CaThTe3 (C2/m), H_i
functional: the study of a defect (r²SCAN, against HSE06's band edges)
E_f(defect) at E_F = (E_V + E_C)/2 for the most favorable chemical potentials: 1.49 eV
formation energy of H_i⁺ at the VBM relative to H2 gas: 0.64 eV